Simulation summary

Compound; System; Theory; Remark; Isotropic ⁶⁹Ga hyperfine coupling a [MHz]; Axial ⁶⁹Ga hyperfine coupling b (A∥ = a + 2b) [MHz]
gallium arsenide GaAs; Si_Ga–V_Ga complex, charge 0, spin 1, about C1 symmetry, nucleus: Ga with 4 As at 2.45 to 2.47 Å, 2.45 Å from the atom with the most spin; DD-PBE0 on HSE06 geometries; "the ground state is unsure; the isotropic part lacks core polarization"; -22.2; 2.35
gallium nitride GaN; Cd_Ga–S_N complex, charge +1, spin 1/2, about C1 symmetry, nucleus: Ga with 4 N at 1.92 to 1.96 Å, 5.21 Å from the atom with the most spin; DD-PBE0 on HSE06 geometries; the isotropic part lacks core polarization; -30.2; 3.07